Mo (Im-3m) / GGA-PBE / density of states within about 0.2 eV of the Fermi level: 0.621 states/eV per atom / mean Fermi velocity: 7.863 10⁵ m/s
NiAs-type SnCu, +1% axial strain in the [0001] direction / GGA-PBEsol / density of states within about 0.2 eV of the Fermi level: 0.332 states/eV per atom / mean Fermi velocity: 11.49 10⁵ m/s / Drude plasma energy (mean over directions): 8.179 eV / Drude plasma energy (in the basal plane): 8.491 eV / Drude plasma energy (along c): 7.518 eV / resistivity times mean free path, ρλ (mean over directions): 9.056 10⁻¹⁶ Ω m²
WNbMo2 (P2/m), in the unit cell of TaNbMo2 / GGA-PBE / density of states within about 0.2 eV of the Fermi level: 0.473 states/eV per atom / mean Fermi velocity: 7.037 10⁵ m/s
B2 AgCd, under an applied pressure of 3 GPa / WC / density of states within about 0.2 eV of the Fermi level: 0.245 states/eV per atom / mean Fermi velocity: 14.70 10⁵ m/s
ordered Ga0.5In0.5As (R-3m) / r²SCAN / density of states within about 0.2 eV of the Fermi level: 0.541 states/eV per atom / mean Fermi velocity: 7.709 10⁵ m/s
rutile OsO2 / LAK / density of states within about 0.2 eV of the Fermi level: 0.337 states/eV per atom
H-phase Ti2AlN, (0001)-plane biaxial strain: -2.4% / r²SCAN / density of states within about 0.2 eV of the Fermi level: 0.434 states/eV per atom / energy relative to the unstrained cell: 17.71 meV/atom / mean in-plane stress, positive in tension: -9.527 GPa
alpha-Sn (Fd-3m) / GGA-PBE / density of states within about 0.2 eV of the Fermi level: 0.080 states/eV per atom
LiRhAl2 (Fm-3m), in the unit cell of LiRhGa2 / DFT-LDA / density of states within about 0.2 eV of the Fermi level: 0.362 states/eV per atom / mean Fermi velocity: 8.154 10⁵ m/s
Na (Im-3m) / PBEsol+SOC / density of states within about 0.2 eV of the Fermi level: 0.457 states/eV per atom / mean Fermi velocity: 10.65 10⁵ m/s
hcp Zn / r²SCAN / density of states within about 0.2 eV of the Fermi level: 0.179 states/eV per atom / mean Fermi velocity: 15.42 10⁵ m/s
WMo2 (I4/mmm) / r²SCAN / density of states within about 0.2 eV of the Fermi level: 0.515 states/eV per atom / mean Fermi velocity: 7.516 10⁵ m/s / Drude plasma energy (mean over directions): 7.989 eV / Drude plasma energy (in the basal plane): 7.953 eV / Drude plasma energy (along c): 8.059 eV / resistivity times mean free path, ρλ (mean over directions): 7.111 10⁻¹⁶ Ω m²
AlB2-type NbB2 (P6/mmm), -1% axial strain in the [0001] direction / WC / density of states within about 0.2 eV of the Fermi level: 0.328 states/eV per atom / mean Fermi velocity: 8.309 10⁵ m/s / energy relative to the unstrained cell: 1.166 meV/atom / uniaxial stress, positive in tension: -3.609 GPa
rock-salt ScSb (Fm-3m) / WC / density of states within about 0.2 eV of the Fermi level: 0.182 states/eV per atom / mean Fermi velocity: 6.971 10⁵ m/s / Drude plasma energy (mean over directions): 3.033 eV / resistivity times mean free path, ρλ (mean over directions): 37.64 10⁻¹⁶ Ω m²
A15 Nb3Ga (Pm-3n) / r²SCAN / density of states within about 0.2 eV of the Fermi level: 1.420 states/eV per atom
Ru3Pt (P-6m2) / GGA-PBEsol / density of states within about 0.2 eV of the Fermi level: 0.800 states/eV per atom / mean Fermi velocity: 5.078 10⁵ m/s / Drude plasma energy (mean over directions): 6.797 eV / Drude plasma energy (in the basal plane): 7.531 eV / Drude plasma energy (along c): 5.017 eV / resistivity times mean free path, ρλ (mean over directions): 6.299 10⁻¹⁶ Ω m²
hexagonal NiSe (P63/mmc) / GGA-PBEsol / density of states within about 0.2 eV of the Fermi level: 0.632 states/eV per atom / mean Fermi velocity: 4.171 10⁵ m/s / shear modulus (Hill average): 30.20 GPa / Young's modulus (Hill average): 84.43 GPa / elastic constant C11: 188.5 GPa / elastic constant C12: 129.9 GPa
ZrCu2Al (Fm-3m), in the unit cell of ZrPd2Al / DFT-LDA / density of states within about 0.2 eV of the Fermi level: 0.338 states/eV per atom / mean Fermi velocity: 6.807 10⁵ m/s
AuIn2 (Fm-3m) / r²SCAN / density of states within about 0.2 eV of the Fermi level: 0.328 states/eV per atom / mean Fermi velocity: 12.17 10⁵ m/s / Drude plasma energy (mean over directions): 7.545 eV / resistivity times mean free path, ρλ (mean over directions): 11.12 10⁻¹⁶ Ω m²
NiAs-type PdSb, (0001)-plane biaxial strain: +1% / PBE+rVV10L / density of states within about 0.2 eV of the Fermi level: 0.477 states/eV per atom / mean Fermi velocity: 7.817 10⁵ m/s / energy relative to the unstrained cell: 2.210 meV/atom / mean in-plane stress, positive in tension: 1.566 GPa
AlB2-type TiB2 (P6/mmm) / PBEsol+SOC / density of states within about 0.2 eV of the Fermi level: 0.125 states/eV per atom
hcp Os, (0001)-plane biaxial strain: -0.8% / r²SCAN / density of states within about 0.2 eV of the Fermi level: 0.565 states/eV per atom / mean Fermi velocity: 8.337 10⁵ m/s / energy relative to the unstrained cell: 5.193 meV/atom / mean in-plane stress, positive in tension: -7.736 GPa
TaWN2 (P-6m2) / GGA-PBE / density of states within about 0.2 eV of the Fermi level: 0.406 states/eV per atom / mean Fermi velocity: 5.564 10⁵ m/s
TaSiC2 (P-4m2) / r²SCAN / density of states within about 0.2 eV of the Fermi level: 0.505 states/eV per atom / mean Fermi velocity: 4.081 10⁵ m/s / Drude plasma energy (mean over directions): 4.645 eV / Drude plasma energy (in the basal plane): 5.030 eV / Drude plasma energy (along c): 3.758 eV / resistivity times mean free path, ρλ (mean over directions): 10.82 10⁻¹⁶ Ω m²
NiSn2 (P-3m1) / GGA-PBE / density of states within about 0.2 eV of the Fermi level: 0.489 states/eV per atom / mean Fermi velocity: 8.384 10⁵ m/s
TiTaAl2 (Pmmm) / GGA-PBE / density of states within about 0.2 eV of the Fermi level: 0.640 states/eV per atom / mean Fermi velocity: 4.161 10⁵ m/s / Drude plasma energy (mean over directions): 5.125 eV / resistivity times mean free path, ρλ (mean over directions): 10.02 10⁻¹⁶ Ω m²
YP (Fm-3m) / GGA-PBEsol / density of states within about 0.2 eV of the Fermi level: 0.114 states/eV per atom / Drude plasma energy (mean over directions): 2.526 eV / resistivity times mean free path, ρλ (mean over directions): 54.80 10⁻¹⁶ Ω m²
TiS (P-6m2) / DFT-LDA (remark: doubtful) / density of states within about 0.2 eV of the Fermi level: 0.196 states/eV per atom
hexagonal WC (P-6m2), (0001)-plane biaxial strain: +2% / GGA-PBEsol / density of states within about 0.2 eV of the Fermi level: 0.162 states/eV per atom / mean Fermi velocity: 5.156 10⁵ m/s / Drude plasma energy (mean over directions): 3.367 eV / Drude plasma energy (in the basal plane): 3.583 eV / Drude plasma energy (along c): 2.889 eV / resistivity times mean free path, ρλ (mean over directions): 23.48 10⁻¹⁶ Ω m²
NbGa3 (I4/mmm), in the unit cell of NbAl3 / DFT-LDA / density of states within about 0.2 eV of the Fermi level: 0.157 states/eV per atom / mean Fermi velocity: 3.458 10⁵ m/s
B2 TiRu (Pm-3m), under an applied pressure of 1.5 GPa / r²SCAN / density of states within about 0.2 eV of the Fermi level: 0.225 states/eV per atom / mean Fermi velocity: 7.550 10⁵ m/s / Drude plasma energy (mean over directions): 4.744 eV / resistivity times mean free path, ρλ (mean over directions): 16.43 10⁻¹⁶ Ω m²
C15 Laves phase BaPd2 (Fd-3m) / LDA (VWN) / density of states within about 0.2 eV of the Fermi level: 0.258 states/eV per atom